{"formula": "gas-phase reaction BH2(OtBu) → BH2(OH) + Me2C=CH2", "xc": "CCSD(T)//PBE0-D3(BJ)", "remark": "not checked against measurements", "activation enthalpy at 298 K (one step) [kJ/mol]": 242.0}
{"formula": "gas-phase reaction HfCl4 + Si(OCH3)(OSiH3)3 → Hf(OSi(OSiH3)3)Cl3 + CH3Cl", "case": "second reactant: a molecular model of a methoxy group; surface modeled: silica", "xc": "r2SCAN-D4//ωB97X-D3(BJ)", "remark": "not checked against measurements; another of the model's groups binds in the highest saddle, which may lie too low", "activation enthalpy at 298 K (from separated reactants, singlet path) [kJ/mol]": 128.7}
{"formula": "the gas-phase reaction Si(CH3)3(OCH3) + Si(OH)(OSiH3)3 → Si(OH)(CH3)3 + Si(OCH3)(OSiH3)3", "case": "second reactant: a molecular model of a lone silanol; surface modeled: silica", "xc": "PBE0-D3(BJ)//ωB97X-D3(BJ)", "remark": "not checked against measurements; part of the path wasn't followed, so the barrier may be higher", "activation enthalpy at 298 K (from separated reactants, singlet path) [kJ/mol]": 67.0}
{"formula": "gas-phase reaction HfCpCl3 + Si(OOH)(OSiH3)3 → Hf(OOSi(OSiH3)3)Cl3 + CpH", "case": "second reactant: a molecular model of a hydroperoxide; surface modeled: silica", "xc": "PW6B95-D3(BJ)//ωB97X-D3(BJ)", "remark": "not checked against measurements; another of the model's groups binds in the highest saddle, which may lie too low; part of the path wasn't followed, so the barrier may be higher", "activation enthalpy at 298 K (from separated reactants, singlet path) [kJ/mol]": 44.3}
{"formula": "the gas-phase ligand exchange AlF3 + SiH2I2 → AlF2I + SiH2FI", "xc": "ωB97M-V//ωB97X-D3(BJ)", "remark": "not checked against measurements", "activation enthalpy at 298 K (from separated reactants, singlet path) [kJ/mol]": -9.3}
{"formula": "the gas-phase reaction PH2(OEt) → PH + EtOH", "xc": "r2SCAN-D4//PBE0-D3(BJ)", "remark": "not checked against measurements; the products need a change of spin", "activation enthalpy at 298 K (one step) [kJ/mol]": 254.2}
{"formula": "gas-phase reaction Pb(NEt2)2 → Pb(NHEt)(NEt2) + C2H4", "xc": "r2SCAN-D4//PBE0-D3(BJ)", "remark": "not checked against measurements", "activation enthalpy at 298 K (one step) [kJ/mol]": 222.2}
{"formula": "gas-phase silylation MoHCp(CO)3 + SiH4 → Mo(SiH3)Cp(CO)3 + H2", "xc": "PW6B95-D3(BJ)//ωB97X-D3(BJ)", "remark": "not checked against measurements; part of the path wasn't followed, so the barrier may be higher", "activation enthalpy at 298 K (from separated reactants, singlet path) [kJ/mol]": 182.9}